First-principles data

diamond cubic silicon, Te_Si–B_Si complex, μ_tot(q = +1) = 0 μB, μ_tot(q = 0) = 1 μB by DD-r2SCAN (remark: depends on the cell's size; such values missed their lab check) => emission width at 0 K (electron capture at charge +1) 0.07 eV, emission width at 0 K (hole capture at charge 0) 0.08 eV
c-boron nitride, H_i, μ_tot(q = +1) = 0 μB, μ_tot(q = 0) = 1 μB by HSE (remark: such values missed their lab check) => emission width at 0 K (electron capture at charge +1) 0.66 eV, emission width at 0 K (hole capture at charge 0) 0.58 eV
wurtzite AlN (P63mc), Pd on Al's site, net spin 1 μB at charge +2 and 2 μB at charge +1 by HISS (remark: such values missed their lab check) => emission width at 0 K (electron capture at charge +2) 0.56 eV
monoclinic HfO2 (P21/c), C on O's site next to a vacancy of O, on the O site with 3 Hf neighbours at a mean 2.08 Å and the O site with 3 Hf neighbours at a mean 2.08 Å, net spin 1 μB at charge +3 and 0 μB at charge +2, in a metastable form at charge +2 by DD-r2SCAN (remark: it has rearranged away from the named sites; one charge is never the lowest (negative U); the host also self-traps holes; such values missed their lab check) => emission width at 0 K (hole capture at charge +2) 0.53 eV
zircon (ZrSiO4), Al_Si, μ_tot(q = 0) = 1 μB, μ_tot(q = -1) = 0 μB by DD-r2SCAN (remark: the same atoms are lower as another defect; such values missed their lab check) => emission width at 0 K (electron capture at charge 0) 0.64 eV
wurtzite GaN (P63mc), Fe on Ga's site next to interstitial F, net spin 3 μB at charge +1 and 4 μB at charge 0, in a metastable form at charge 0 by HISS (remark: the same atoms are lower as another defect; may be a broken-symmetry spin state; the pair isn't bound at some charges; such values missed their lab check) => emission width at 0 K (electron capture at charge +1) 0.47 eV
diamond-cubic germanium, V_Ge–In_Ge complex, μ_tot(q = -2) = 1 μB, μ_tot(q = -3) = 0 μB by HSE (remark: it has rearranged away from the named sites; depends on the cell's size; such values missed their lab check) => emission width at 0 K (electron capture at charge -2) 0.05 eV, emission width at 0 K (hole capture at charge -3) 0.05 eV
4H-silicon carbide, Si_C–Ge_Si complex, hexagonal Si site plus cubic (k) C site, M(q = +1) = 1 μ_B, M(q = 0) = 0 μ_B by HISS (remark: the same atoms are lower as another defect; such values missed their lab check) => emission width at 0 K (electron capture at charge +1) 0.44 eV
hexagonal La2O3 (P-3m1), Sc on La's site, net spin 1 μB at charge +1 and 0 μB at charge 0 by DD-r2SCAN (remark: such values missed their lab check) => emission width at 0 K (electron capture at charge +1) 0.47 eV
diamond (carbon), C_i, μ_tot(q = 0) = 0 μB, μ_tot(q = -1) = 1 μB by r²SCAN (remark: the spin is unsure; may be a broken-symmetry spin state; such values missed their lab check) => emission width at 0 K (electron capture at charge 0) 0.17 eV, emission width at 0 K (hole capture at charge -1) 0.18 eV
monoclinic zirconia (P21/c), N_i, total spin moment of 0 μB in the +5 charge state and 1 μB in the +4 charge state, with a metastable structure in the +5 charge state by DD-r2SCAN (remark: a lower electronic state was found; one charge is never the lowest (negative U); an unsure charge correction; such values missed their lab check) => emission width at 0 K (electron capture at charge +5) 0.57 eV
wurtzite zinc oxide, Os_Zn, μ_tot(q = +3) = 1 μB, μ_tot(q = +2) = 0 μB by HSE (remark: such values missed their lab check) => emission width at 0 K (electron capture at charge +3) 0.45 eV
HfZrO4 (HZO) (Pc), Ag_Hf, μ_tot(q = 0) = 1 μB, μ_tot(q = -1) = 0 μB by DD-r2SCAN (remark: such values missed their lab check) => emission width at 0 K (electron capture at charge 0) 0.63 eV
α-quartz SiO2 (P3221), Al on Si's site next to a vacancy of O, net spin 1 μB at charge 0 and 0 μB at charge -1 by DD-r2SCAN (remark: one charge is never the lowest (negative U); such values missed their lab check) => emission width at 0 K (electron capture at charge 0) 0.79 eV, emission width at 0 K (hole capture at charge -1) 0.75 eV
C-type yttrium oxide, Sb_Y, Y site with O coordination number 6 and average bond distance 2.28 Å, supercell moment 1 μB for charge +1, 0 μB for charge 0 by HSE (remark: one charge is never the lowest (negative U); such values missed their lab check) => emission width at 0 K (electron capture at charge +1) 0.57 eV
rhombohedral LaAlO3 (R-3c), Co on Al's site, net spin 2 μB at charge 0 and 3 μB at charge -1, in a metastable form at charge 0 by HSE (remark: a lower electronic state was found; such values missed their lab check) => emission width at 0 K (electron capture at charge 0) 0.64 eV, emission width at 0 K (hole capture at charge -1) 0.59 eV
c-boron arsenide, Ti_B, total spin moment of 0 μB in the +1 charge state and 1 μB in the 0 charge state, with a metastable structure in the +1 charge state by HISS (remark: such values missed their lab check) => emission width at 0 K (electron capture at charge +1) 0.09 eV, emission width at 0 K (hole capture at charge 0) 0.09 eV
zircon-type hafnium silicate, Cu_Hf, μ_tot(q = 0) = 3 μB, μ_tot(q = -1) = 2 μB by HISS (remark: the same atoms are lower as another defect; the spin is unsure; a lower electronic state was found; such values missed their lab check) => emission width at 0 K (electron capture at charge 0) 0.63 eV
α-alumina (R-3c), Ta_i, total spin moment of 2 μB in the -1 charge state and 1 μB in the -2 charge state, with a metastable structure in the -1 charge state by r²SCAN (remark: one charge is never the lowest (negative U); such values missed their lab check) => emission width at 0 K (hole capture at charge -2) 0.64 eV
β-Ga2O3 (C2/m), interstitial O, net spin 1 μB at charge -1 and 0 μB at charge -2, in a metastable form at charge -2 by DD-r2SCAN (remark: one charge is never the lowest (negative U); one vibration describes it poorly; the host also self-traps holes; such values missed their lab check) => emission width at 0 K (hole capture at charge -2) 0.50 eV
zinc-blende aluminum arsenide, V_Al, total spin moment of 2 μB in the +1 charge state and 3 μB in the 0 charge state, with a metastable structure in the +1 charge state by HSE (remark: the same atoms are lower as another defect; may be a broken-symmetry spin state; the spin is unsure; such values missed their lab check) => emission width at 0 K (electron capture at charge +1) 0.14 eV
beta-silicon nitride (P63/m), Si_N–Mg_Si complex, 3-coordinate N site, mean N–Si bond length 1.74 Å, spin-only moments 0 μB (charge -1) and 1 μB (charge -2), charge -1 in a higher-lying local minimum by r²SCAN (remark: such values missed their lab check) => emission width at 0 K (hole capture at charge -2) 0.47 eV
cubic indium oxide, V_In–F_O complex, In site with O coordination number 6 and average bond distance 2.19 Å, supercell moment 2 μB for charge +2, 1 μB for charge +1 by HISS (remark: the same atoms are lower as another defect; such values missed their lab check) => emission width at 0 K (electron capture at charge +2) 0.50 eV
zinc-blende gallium arsenide, Os_Ga, μ_tot(q = +1) = 0 μB, μ_tot(q = 0) = 1 μB by HSE (remark: such values missed their lab check) => emission width at 0 K (electron capture at charge +1) 0.12 eV, emission width at 0 K (hole capture at charge 0) 0.12 eV